Calculated properties

r2SCAN run on LiRu₄Ta₃ [I4/mmm, No. 139], (101) surface plane finished: surface energy = 2.83 J/m2
r2SCAN run on O₄Ti₃ [I4/mmm, No. 139], (100) surface plane finished: surface energy = 1.08 J/m2
r2SCAN run on NiO₁₈V₁₁ [P1, No. 1], (021̄) surface plane finished: surface energy = 1.37 J/m2
r2SCAN+rVV10 run on In₂ScSe₆Tl₃ [C2/m, No. 12], (312̄) surface plane finished: surface energy = 0.39 J/m2
r2SCAN+rVV10 run on AtRb [Pm3̄m, No. 221], (110) surface plane finished: surface energy = 0.21 J/m2
r2SCAN+rVV10 run on S₃Tl₂ [R3̄m, No. 166], (112̄6) surface plane (remark: perhaps lowered by a distortion) finished: surface energy = 0.37 J/m2
r2SCAN+rVV10 run on AlSbTeZn [R3m, No. 160], (011̄8) surface plane finished: surface energy = 0.61 J/m2
r2SCAN run on Al₃O₆Sc [Pna2₁, No. 33], (112) surface plane finished: surface energy = 1.58 J/m2
r2SCAN run on Al₃CuY₂ [P6₃/mmc, No. 194], (101̄2) surface plane finished: surface energy = 1.39 J/m2
r2SCAN+rVV10 run on Ag3Al5S9 [C2], (11-1) surface finished: surface energy = 0.70 J/m2
r2SCAN+rVV10 run on NiP₂S₆Zn [Cc, No. 9], (001) surface plane finished: surface energy = 0.15 J/m2
r2SCAN+U run on Al₂MnNiO₆ [P1̄, No. 2], (110) surface plane finished: surface energy = 1.38 J/m2